Computed values

Formula	Space group	Case	Theory	Remark	Result
gas-phase dissociative ionization e⁻ + Mo(OEt) → Mo⁺ + OEt + 2 e⁻	-	-	ωB97M-V//ωB97X-D3(BJ)	not checked against measurements; a structure keeps a stray imaginary mode	thermodynamic threshold energy at 0 K 9.90 eV
the gas-phase dissociation AlCl2(hfac)⁻ → AlCl(hfac)⁻ + Cl	-	hfac: hexafluoroacetylacetonato	ωB97M-V//ωB97X-D3(BJ)	not checked against measurements; a ground state's spin is unsure	energy change on dissociation at 0 K 5.70 eV
β-Si3N4(0001) (6.0 NH2/nm², 6.0 NH/nm²)	-	B atom (bonded to 3 C, and to N of the surface) of intact adsorbed BMe3, surface concentration Γ = 0.67 nm⁻²	PBEsol ΔSCF on r²SCAN+rVV10 geometries	not checked against measurements	core-level B 1s binding-energy shift (relative to B bonded to 3 C in gaseous BMe3) -3.71 eV
oxidation by aqueous H2O2 of the Ge–H bond in SiGe modeled as a GeH(SiH3)F–H cluster	-	3 extra explicit H2O, [etchant] = 1 M, multistep oxidation pathway	LC-ωPBE-D3(BJ)/SMD//B3LYP-D4	this method missed its lab check; the change with temperature is unreliable; ωB97M-V's barriers for Ge and SiGe are far above those from measured etch rates	log10 k (Eyring, per bond, k in s⁻¹, 80 °C, 1 M etchant) -12.4
the gas-phase dissociative ionization e⁻ + Rh(CO)(N2) → Rh(CO)⁺ + N2 + 2 e⁻	-	-	ωB97M-V//ωB97X-D3(BJ)	not checked against measurements	thermodynamic threshold energy at 0 K 8.40 eV
c-Si	-	defect pair of substitutional C and substitutional Zn, charge 0, spin 1, about C3v symmetry, nucleus: Si with 4 Si at 2.35 to 2.37 Å, 2.35 Å from the atom with the most spin, mean of 6 alike	DD-PBE0 on HSE06 geometries	-	integrated spin magnetization in the atom's Voronoi volume 0.042 electrons
removal of one fluorine atom from an isolated TiFCl molecule to leave TiCl	-	-	r²SCAN-D4//ωB97X-D3(BJ)	not checked against measurements	bond dissociation energy (BDE) at 0 K 6.40 eV
cerium-doped Hf0.5Zr0.5O2, monoclinic P21/c polymorph, 6.25% cation-site doping	-	lattice-matched to the polar phase's (001) plane under +3% biaxial strain, own minimum-energy orientation, cation disorder from a single Hf15Zr15Ce2O64 SQS	GGA-PBEsol	not checked against measurements	shortest pseudocubic lattice parameter 5.115 Å; intermediate pseudocubic lattice parameter 5.213 Å; maximum pseudocubic lattice parameter 5.418 Å
gas-phase dissociation TaCl3(OEt) → TaCl3 + OEt	-	-	ωB97M-V//ωB97X-D3(BJ)	not checked against measurements; a ground state's spin is unsure; spin-contaminated; a structure keeps a stray imaginary mode	bond dissociation energy (BDE) at 0 K 4.42 eV
InAl7N8	Cm	Ca on the Al site, ordered compound, not a random alloy, Wyckoff site 2a, 4 × N at d_avg = 1.91 Å	HSE	not checked against measurements	zero-phonon transition energy for electron capture by the q = 0 defect 3.70 eV; Franck–Condon relaxation energy on electron trapping by the 0 charge state 0.68 eV; ⟨ħω⟩ (e⁻ capture, initial q = 0) 68 meV; S (Huang–Rhys, lower bound) for e⁻ capture at q = 0 10.0; classical CC-diagram barrier to nonradiative electron trapping by a defect of charge 0 3.33 eV; emission maximum assuming radiative electron capture by a center of charge 0 3.01 eV
bixbyite-structure In2O3(111) surface hydroxylated with 3.4 bridge-bonded OH per nm²	-	reaction O-H* + SiH(NMe2)3 → O-SiH(NMe2)2* + HNMe2 (first ligand exchange), periodic surface cell, 1.78 nm²	RPBE//r²SCAN+rVV10	r2SCAN+rVV10 missed its lab check on barriers	E_a from the adsorbed state 1.28 eV; transition state energy with respect to the isolated reactants 1.84 eV; activation energy of the reverse reaction starting from the adsorbed products 1.94 eV; overall energy barrier including desorption (largest rise from any state to a later one) 1.84 eV
gas-phase dissociative ionization e⁻ + Hf(NMe2)2(OiPr) → Hf(NMe2)2 + OiPr⁺ (rearranged) + 2 e⁻	-	-	ωB97M-V//ωB97X-D3(BJ)	not checked against measurements	thermodynamic threshold energy at 0 K 10.51 eV
H/Si(110) surface, H-covered everywhere but the reaction site	-	reaction GeH4(g) → GeH3* + H* (dissociative adsorption; GeH3 goes to the Si atom and H to the Ge atom) at two bonded surface atoms (bare Si and bare Ge), periodic surface cell, 1.25 nm²	transition-state theory on r²SCAN+rVV10	this method missed its lab check on barriers; a lower path may exist; one fragment hasn't reached its own site	log10 of the rate constant in s⁻¹ from the adsorbed state at 800 °C 9.9; log10 of the rate constant in s⁻¹ from the adsorbed state at 1000 °C 10.3
bare Cu(100) vs. amorphous Si3N4 (4.3 nm⁻² NH2, 4.3 nm⁻² NH)	-	initial uptake of MoF6 with no inhibitor, precursor gas at 10 Pa	transition-state theory on r²SCAN+rVV10 (no better than guessing on published processes)	this method missed its lab check on sticking probabilities; first steps on ideal surfaces, not a film's selectivity; one patch of a glass that a learned potential made; the limits are for a further step that takes 1 s or no time; the slab has a lower form; this approach missed its lab check on selectivity; uptake on Cu(100) may be too high	lower limit of log_10[R_uptake(Cu(100))/R_uptake(Si3N4)] at 400 °C -2.6; lower limit of log_10[R_uptake(Cu(100))/R_uptake(Si3N4)] at 550 °C -3.9; upper bound for the uptake rate on Cu(100) relative to that on Si3N4, as log10, at 400 °C 1.0; upper bound for the uptake rate on Cu(100) relative to that on Si3N4, as log10, at 550 °C 1.7
gaseous CCl3O	-	name: trichloromethoxy radical	ωB97M-V//ωB97X-D3(BJ)	not checked against measurements	vertical ionization potential 11.46 eV; AIE (cation is a loosely bound fragment complex) 8.19 eV; electron affinity (vertical) 3.70 eV; vertical photodetachment energy of the anion 5.52 eV
removal of one fluorine atom from an isolated C2F3Cl molecule to leave CF2CCl	-	parent molecule: chlorotrifluoroethylene	B2GP-PLYP-D3(BJ)//ωB97X-D3(BJ)	not checked against measurements	bond dissociation energy (BDE) at 0 K 4.98 eV